DFT results

The neutral oxygen interstitial in Cd₃Zn₄Se₇ [R3, no. 146] (28-atom cell) was studied in LC-ωPBE, where its theoretical maximum bandgap in the neighbourhood of the Fermi energy equals 6.534 eV and its theoretical occupied-unoccupied gap equals 6.534 eV.